Computed values

HSE06@PBE run on Ta2NbSbO10 in Pm, +2% uniaxial strain along [100] finished: theoretical minimum direct energy gap = 3.167 eV
PET-OMat-S (machine-learned potential) run on ordered Hf0.75Zr0.25 in Pmm2, -1.2% biaxial strain in the (010) plane finished: minimum optical phonon frequency ω_min at the Γ point (imaginary modes negative) = 68.01 1/cm
DFT (PBE) run on CuCo in P-6m2, -1.6% uniaxial strain along [11-20] finished: total magnetic moment per atom = 0.78 μ_B/atom
PET-OMat-S (machine-learned potential) run on MgP2W2O10 in P1 finished: B0 = 81 GPa
PBE+D3(BJ) run on MgSnO2 in P4mm finished: average volume per atom = 17.1 Å^3/atom
PBE+D3 run on HgSr2P2 in Ibam finished: average volume per atom = 27.1 Å^3/atom
PBE+U run on cobalt(II) metaphosphate (CoP2O6) in P42/mnm finished: maximum spin magnetic moment on a single atom = 2.628 Bohr magnetons
r2SCAN meta-GGA run on Al2TlKCl8 in Cmmm finished: theoretical minimum direct energy gap = 4.537 eV
MACE-MPA-0+D3(BJ) (machine-learned potential) run on BiSb3Pb4O14 in R-3m finished: B0 = 130 GPa
SevenNet-0 (machine-learned potential) run on Lu2ScAlO6 in I4/m (remark: without LO-TO splitting) finished: ω_max(Γ) = 807 1/cm
PET-OMat-S (machine-learned potential) run on FeLi2P2Se6 in P312 (remark: without LO-TO splitting) finished: ω_max(Γ) = 441 1/cm
DFT-LDA run on ScSi2VO8 in I-4m2 finished: average volume per atom = 9.6 Å^3/atom
DFT (PBEsol) run on Al3Ga3In2N8 in Pm, -0.5% biaxial strain in the (001) plane finished: average volume per atom = 11.9 Å^3/atom
r2SCAN meta-GGA run on AlIn2As3 in I-4m2, -3% uniaxial strain along [110], other dimensions held finished: theoretical minimum direct energy gap = 0.870 eV
DFT (PBEsol) run on Ga3NPAs in P3m1 finished: a-axis lattice constant = 3.687 angstrom, lattice parameter c = 9.121 angstrom, mass per unit volume = 5.088 g/cm3, avg. NN distance rNN = 2.170 angstrom
GFN1-xTB (tight binding) run on Ge7Sn in Amm2 finished: average volume per atom = 25.2 Å^3/atom